Simulation summary

transition-state theory on optB88-vdW//r2SCAN+rVV10 (no better than guessing on published processes) gives the initial uptake of MoO2Cl2 after the inhibitor butanethiol (100 Pa; a layer with a one-molecule gap in each cell wherever it stays) on TiN(111), with a full layer of NH in the places of the next N versus amorphous HfO2 with 6.7 OH per nm² (P_prec = 10 Pa) (remark: r2SCAN+rVV10 missed its lab check on sticking probabilities; first steps on ideal surfaces, not a film's selectivity; one patch of a glass that a learned potential made; the limits are for a further step that takes 1 s or no time; this approach missed its lab check on selectivity) a lower limit of log10 of the uptake rate on NH-covered TiN over that on HfO2 (250 °C) of -6.2 and a upper limit of log10 of the uptake rate on NH-covered TiN over that on HfO2 (250 °C) of -2.2.